DFT results

| Compound | Space group | Case | Functional | Remark | Work function minus that of the bare surface [eV] |
|---|---|---|---|---|---|
| Cu | Fm-3m, #225 | foreign W atom on the (100) crystal face, substitutional W on a step-edge Cu site of unreconstructed vicinal (9 -1 1), 11.4 Å wide terraces, one W every 7.6 Å along the [011] step direction | PBEsol | converged only to about 0.04 eV | 0.09 |